When interstitial Ir in amorphous GeSe2 (charge +1, mean over cells' lowest sites) is calculated with r2SCAN (remark: this method missed its lab check; a learned potential made the glass; the guest binds to a flaw of the glass in some cells), the nearest-neighbour distance from Ir is 2.38 Å.